DFT results

Formula & Space group & Functional & Highest Γ-point phonon frequency of the simulation cell [1/cm] \\
\hline
ordered Ba₀.₅Ca₀.₅Cu₂O₂ & I4̄m2 & MACE-MPA-0+D3(BJ) (machine-learned potential) & 595.7 \\
ZrPdSn & F-43m & r²SCAN & 208.3 \\
Ba₂SnPbHf₄O₁₂ & Pmm2 & MACE-MPA-0 (machine-learned potential) & 762.9 \\
muriate of potash & Pm3̄m & GGA-PBE & 135.6 \\